Simulation summary

Within DFT-r2SCAN, the (110) surface of NaAuO2 (Cmcm) (outermost layer Na, subsurface 2 O, from the bulk band edges) is found to have an ionization energy of 4.9 eV.
The (001) surface of foordite (SnNb2O6) (outermost layer O, subsurface O and O, from the bulk band edges) was studied in DFT-r2SCAN, where its ionization energy equals 6.5 eV.
Within DFT-HSE06, the (001) surface of K2NaTlO3 (P21/c) (outermost layer O, subsurface 2 K, from the bulk band edges) is found to have an ionization energy of 5.4 eV.
The (001) surface of CuGa2AsTe2 (I-4m2) (outermost layer half a layer of Cu, subsurface Te, from the bulk band edges) was studied in DFT-HSE06, where its ionization energy equals 4.8 eV.
The (110) surface of EuAl3(BO3)4 (C2) (ending in O over O, B and O, from the bulk band edges) was studied in DFT-r2SCAN, where its ionization energy equals 7.5 eV.
The (100) surface of AgPS (Pnma) (outermost layer S, subsurface Ag, from the bulk band edges) was studied in DFT-HSE06, where its ionization energy equals 5.0 eV.
The (10-11) surface of In6MoO12 (R-3) (outermost layer InO2, subsurface In, from the bulk band edges) was studied in DFT-r2SCAN, where its ionization energy equals 7.1 eV.
Within DFT-HSE06, the (110) surface of Y4Al2O9 (P21/c) (outermost layer O (out of 3 O), subsurface Y, 2 O (out of 3 O) and O, from the bulk band edges) is found to have an ionization energy of 7.0 eV.